{"formula": "orthorhombic PtGe₂ (platinum digermanide)", "sg": "Pnnm, no. 58", "case": "r2SCAN structure, axes c < a < b", "xc": "DFT-r2SCAN", "mean Fermi velocity [×10⁵ m/s]": 6.56}
{"formula": "AlB2-type NbB2", "sg": "P6/mmm", "case": "r2SCAN structure", "xc": "DFT-HSE06", "mean Fermi velocity [×10⁵ m/s]": 10.3}
{"formula": "Heusler GaPd₂Sc", "case": "r2SCAN structure", "xc": "DFT-HSE06", "remark": "the lattice has imaginary phonons at 295 K in one or more functionals", "mean Fermi velocity [×10⁵ m/s]": 8.28}
{"formula": "tetragonal Pd₂BaP₂", "sg": "P4/mmm, no. 123", "case": "r2SCAN structure", "xc": "DFT-r2SCAN", "mean Fermi velocity [×10⁵ m/s]": 9.04}
{"formula": "Ir4Si5", "sg": "P21/m", "case": "r2SCAN structure, axes b < a < c", "xc": "DFT-r2SCAN", "mean Fermi velocity [×10⁵ m/s]": 7.38}
{"formula": "tetragonal PbPd₂Lu₂", "sg": "P4/mbm, no. 127", "case": "r2SCAN structure", "xc": "DFT-PBEsol", "mean Fermi velocity [×10⁵ m/s]": 6.29}
{"formula": "cubic PdLi₃", "sg": "Fm-3m, no. 225", "case": "r2SCAN structure", "xc": "DFT-r2SCAN", "mean Fermi velocity [×10⁵ m/s]": 9.00}
{"formula": "orthorhombic Sn₄NiLu", "sg": "Cmmm, no. 65", "case": "r2SCAN structure, axes a < c < b", "xc": "r2SCAN+SOC", "mean Fermi velocity [×10⁵ m/s]": 7.29}
{"formula": "filled skutterudite SnCo₄Sb₁₂", "case": "r2SCAN structure", "xc": "DFT-HSE06", "mean Fermi velocity [×10⁵ m/s]": 6.04}
{"formula": "tetragonal Ga₈CoLu₂", "sg": "P4/mmm, no. 123", "case": "r2SCAN structure", "xc": "LAK", "mean Fermi velocity [×10⁵ m/s]": 7.99}
{"formula": "tetragonal Cu₂SrSb₂", "sg": "P4/nmm, no. 129", "case": "r2SCAN structure", "xc": "DFT-HSE06", "mean Fermi velocity [×10⁵ m/s]": 10.3}
{"formula": "hexagonal Zr₅Sb₃S", "sg": "P6₃/mcm, no. 193", "case": "r2SCAN structure", "xc": "DFT-PBEsol", "mean Fermi velocity [×10⁵ m/s]": 3.74}
{"formula": "K4Au7Ge2", "sg": "R-3m", "case": "r2SCAN structure", "xc": "LAK", "mean Fermi velocity [×10⁵ m/s]": 5.64}
{"formula": "Al5W", "sg": "P6322", "case": "r2SCAN structure", "xc": "DFT-HSE06", "mean Fermi velocity [×10⁵ m/s]": 9.22}
{"formula": "Rb2Au3Tl", "sg": "Pmma", "case": "r2SCAN structure, axes a < b < c", "xc": "DFT-HSE06", "mean Fermi velocity [×10⁵ m/s]": 7.43}
{"formula": "Zr5Sn3Si", "sg": "P63/mcm", "case": "r2SCAN structure", "xc": "r2SCAN+SOC", "mean Fermi velocity [×10⁵ m/s]": 3.77}
{"formula": "tetragonal Ga₂Au₂Sr", "sg": "P4/nmm, no. 129", "case": "r2SCAN structure", "xc": "DFT-r2SCAN", "mean Fermi velocity [×10⁵ m/s]": 7.63}
{"formula": "Ni3Ti-type Pd₃Hf", "case": "r2SCAN structure", "xc": "DFT-PBEsol", "mean Fermi velocity [×10⁵ m/s]": 5.93}
{"formula": "Sc5Si3", "sg": "P63/mcm", "case": "r2SCAN structure", "xc": "DFT-r2SCAN", "mean Fermi velocity [×10⁵ m/s]": 2.20}
{"formula": "La2Ni2In", "sg": "P4/mbm", "case": "r2SCAN structure", "xc": "DFT-PBEsol", "mean Fermi velocity [×10⁵ m/s]": 3.89}
{"formula": "monoclinic RuLaSi₂", "sg": "P2₁/m, no. 11", "case": "r2SCAN structure, axes b < a < c", "xc": "DFT-r2SCAN", "mean Fermi velocity [×10⁵ m/s]": 5.00}
{"formula": "tetragonal PtCaAs", "sg": "I4₁md, no. 109", "case": "r2SCAN structure", "xc": "DFT-r2SCAN", "mean Fermi velocity [×10⁵ m/s]": 4.94}
{"formula": "hexagonal Co₃HfB₂", "sg": "P6/mmm, no. 191", "case": "r2SCAN structure", "xc": "r2SCAN+SOC", "remark": "the lattice has imaginary phonons at 295 K in one or more functionals", "mean Fermi velocity [×10⁵ m/s]": 5.03}
{"formula": "tetragonal NiSrSi₃", "sg": "I4mm, no. 107", "case": "r2SCAN structure", "xc": "LAK", "mean Fermi velocity [×10⁵ m/s]": 7.26}
{"formula": "hexagonal TaBaSe₃", "sg": "P6₃/mmc, no. 194", "case": "r2SCAN structure", "xc": "DFT-HSE06", "remark": "without dispersion, so weakly bound layers or chains may lie too far apart", "mean Fermi velocity [×10⁵ m/s]": 6.70}
{"formula": "cubic Hg (quicksilver)", "sg": "Im-3m, no. 229", "case": "r2SCAN structure", "xc": "DFT-PBEsol", "remark": "the lattice has imaginary phonons at 295 K in one or more functionals", "mean Fermi velocity [×10⁵ m/s]": 12.6}
{"formula": "tetragonal Pd₂BaAs₂", "sg": "I4/mmm, no. 139", "case": "r2SCAN structure", "xc": "r2SCAN+SOC", "mean Fermi velocity [×10⁵ m/s]": 6.24}
{"formula": "β′-RuNb", "case": "r2SCAN structure", "xc": "DFT-PBEsol", "remark": "the lattice has imaginary phonons at 295 K in one or more functionals", "mean Fermi velocity [×10⁵ m/s]": 5.39}
{"formula": "orthorhombic PtLu", "sg": "Pnma, no. 62", "case": "r2SCAN structure, axes b < c < a", "xc": "r2SCAN+SOC", "mean Fermi velocity [×10⁵ m/s]": 5.03}
{"formula": "monoclinic NiSc₃Si₃", "sg": "C2/m, no. 12", "case": "r2SCAN structure, axes b < a < c", "xc": "LAK", "mean Fermi velocity [×10⁵ m/s]": 3.14}
{"formula": "LaPtGe", "sg": "I41md", "case": "r2SCAN structure", "xc": "LAK", "mean Fermi velocity [×10⁵ m/s]": 4.34}
{"formula": "CsCl-type AgLa", "sg": "Pm-3m, no. 221", "case": "r2SCAN structure", "xc": "DFT-HSE06", "remark": "the lattice has imaginary phonons at 295 K in one or more functionals", "mean Fermi velocity [×10⁵ m/s]": 7.47}